Nitrogen replacing oxygen in FrO₂Y (space group P6₃/mmc, hexagonal) (on 1 of 16 sublattice sites) was studied in PBEsol, where its net spin moment of the cell equals 1 μB and its largest spin moment on one atom equals 0.699 μB.
Within PBEsol, W substituting for Zn in spinel ZnGa2O4 (space group Fd-3m) (1 in 4) (remark: doubtful: the moment doesn't fit the electron count, so bands are partly filled on this k-mesh) is found to have a net spin moment of the cell of 3.208 μB and a largest spin moment on one atom of 1.450 μB.
Gallium replacing manganese in CaF₆Mn (space group Fm3̄m, cubic) (on 1 of 4 sublattice sites) was studied in WC, where its net spin moment of the cell equals 8 μB and its largest spin moment on one atom equals 2.461 μB.
Fluorine replacing oxygen (site 1 of 3) in keatite (silicon(IV) oxide) (space group P4₃2₁2, tetragonal) (on 1 of 24 sublattice sites) was studied in MS-PBEl, where its net spin moment of the cell equals 1 μB.
Within r²SCAN, Ag₃Cl₁₆I₂K₃Os₃ (space group P1, triclinic) (dopants on mutually distant sites) is found to have a net spin moment of the cell of 6 μB and a largest spin moment on one atom of 1.303 μB.
Tungsten replacing indium in thortveitite-type indium pyrosilicate (on 1 of 6 sublattice sites) was studied in PBEsol, where its net spin moment of the cell equals 2.926 μB.
The neutral phosphorus self-interstitial in Ga₆NP₅ (space group C222, orthorhombic) (24-atom simulation cell) was studied in r²SCAN, where its net spin moment of the cell equals 1 μB and its largest spin moment on one atom equals 0.140 μB.
Within r²SCAN, fluorine replacing oxygen (4-fold site) in CrKO₈S₂ (space group P3̄, trigonal) (on 1 of 24 sublattice sites) is found to have a net spin moment of the cell of 10 μB and a largest spin moment on one atom of 2.828 μB.
Within r²SCAN, Mn substituting for Ru in half-Heusler VRuSb (space group F-43m) (1 in 8) (remark: doubtful) is found to have a net spin moment of the cell of 1 μB and a largest spin moment on one atom of 2.601 μB.
Within PBEsol, zinc replacing lithium in Cl₄FeLi (space group I4̄, tetragonal) (on 1 of 5 sublattice sites) is found to have a net spin moment of the cell of 24 μB and a largest spin moment on one atom of 3.659 μB.
Within r²SCAN, Mo substituting for Ta in Y2TaNbO8 (space group Cm) (1 in 4) is found to have a net spin moment of the cell of 1 μB and a largest spin moment on one atom of 0.505 μB.
Gold replacing tungsten in tungstia (WO₃) (space group P4̄2₁m, tetragonal) (25% Au-doped) was studied in EV93 (remark: doubtful: the moment doesn't fit the electron count, so bands are partly filled on this k-mesh), where its net spin moment of the cell equals 0.590 μB and its largest spin moment on one atom equals 0.202 μB.
Within HSE06, carbon replacing nitrogen in Co₃GaN (space group R3̄m, rhombohedral) (on 1 of 7 sublattice sites) (remark: doubtful: the cells may be in different spin or electronic states, so their differences needn't come from the stated change) is found to have a net spin moment of the cell of 26.97 μB and a largest spin moment on one atom of 1.467 μB.
Barium replacing potassium in perovskite potassium vanadium trifluoride (on 1 of 8 sublattice sites) was studied in TM (remark: not the ground state; doubtful: the moment doesn't fit the electron count, so bands are partly filled on this k-mesh), where its net spin moment of the cell equals 24.48 μB and its largest spin moment on one atom equals 2.678 μB.
Within PBEsol, gold replacing zinc in Hg₂MgS₄Zn (space group R3m, rhombohedral) (on 1 of 4 sublattice sites) (remark: doubtful: the moment doesn't fit the electron count, so bands are partly filled on this k-mesh) is found to have a net spin moment of the cell of 0.555 μB and a largest spin moment on one atom of 0.130 μB.
Within LAK, indium replacing zinc (site 2 of 3) in ordered Mg₀.₅Zn₀.₅Se (space group P1, triclinic) (on 1 of 6 sublattice sites) (remark: doubtful) is found to have a net spin moment of the cell of 0.333 μB and a largest spin moment on one atom of 0.090 μB.
La substituting for Hf in Hf2TiGeO8 (space group P2/m) (1 in 4) was studied in LDA, where its net spin moment of the cell equals 0.998 μB and its largest spin moment on one atom equals 0.631 μB.
Within PBEsol, a neutral magnesium-site vacancy in GeMg₂O₈Si₂ (space group C2/m, monoclinic) (26-atom simulation cell) is found to have a net spin moment of the cell of 2 μB and a largest spin moment on one atom of 0.601 μB.
Within PBEsol, bismuth replacing tin in MgN₈Sc₆Sn (space group P4̄2m, tetragonal) (on 1 of 4 sublattice sites) is found to have a net spin moment of the cell of 0.995 μB and a largest spin moment on one atom of 0.144 μB.
Si substituting for As in NaAg2AsO4 (space group I-42m) (1 in 4) was studied in r²SCAN, where its net spin moment of the cell equals 1 μB and its largest spin moment on one atom equals 0.098 μB.
A neutral lanthanum-site vacancy in CsLaTe₂ (space group R3̄m, rhombohedral) (28-atom simulation cell) was studied in TM, where its net spin moment of the cell equals 3 μB and its largest spin moment on one atom equals 0.225 μB.
Within r2SCAN+D3(BJ)-ATM, zirconium replacing yttrium in yttrium disulfide (YS₂) (space group C2/m, monoclinic) (on 1 of 8 sublattice sites) is found to have a net spin moment of the cell of 1 μB and a largest spin moment on one atom of 0.459 μB.
Within r2SCAN+rVV10, iodine replacing selenium (site 4 of 6) in OSe₃Te (space group P1, triclinic) (on 1 of 18 sublattice sites) is found to have a net spin moment of the cell of 1 μB and a largest spin moment on one atom of 0.278 μB.
Within r²SCAN, Ru substituting for Bi in Ba2BiTaO6 (space group C2/m) (1 in 4) is found to have a net spin moment of the cell of 1 μB and a largest spin moment on one atom of 0.673 μB.
Gallium replacing tin in cadmium metastannate (CdSnO₃) (space group Pnma, orthorhombic) (on 1 of 8 sublattice sites) was studied in r²SCAN, where its net spin moment of the cell equals 0.998 μB and its largest spin moment on one atom equals 0.126 μB.
A neutral O vacancy in PuO2 (space group Fm-3m) (24-atom cell) was studied in HSE06, where its net spin moment of the cell equals 34 μB and its largest spin moment on one atom equals 3.957 μB.
A neutral gallium-site vacancy (site 1 of 2) in Al₂Ga₃N₆Sc (space group P4̄m2, tetragonal) (48-atom simulation cell) was studied in r²SCAN (remark: doubtful: the cell, or its vacuum, may be too small for this result), where its net spin moment of the cell equals 1 μB and its largest spin moment on one atom equals 0.399 μB.
Within rMS-RPBEl, selenium replacing titanium in ilmenite-type nickel titanium trioxide (on 1 of 8 sublattice sites) (remark: not the ground state) is found to have a net spin moment of the cell of 16 μB and a largest spin moment on one atom of 1.637 μB.
Co substituting for Ni in O1-NiO2 (space group P-3m1) (1 in 9) was studied in rVV10, where its net spin moment of the cell equals 1 μB and its largest spin moment on one atom equals 0.653 μB.
Within DD-r2SCANH, the neutral indium self-interstitial in Al₄GaIn₃N₈ (space group Pm, monoclinic) (32-atom simulation cell) (remark: doubtful) is found to have a net spin moment of the cell of 0.250 μB and a largest spin moment on one atom of 0.020 μB.
A neutral Se vacancy (next to 3 In) in a sheet of InSe2 (24-atom cell) was studied in LDA, where its net spin moment of the cell equals 0.000 μB and its largest spin moment on one atom equals 0.000 μB.
In substituting for Si in Sr3Fe3Si2NbO14 (space group P321) (1 in 6) was studied in PBEsol (remark: not the ground state), where its net spin moment of the cell equals 44 μB and its largest spin moment on one atom equals 3.657 μB.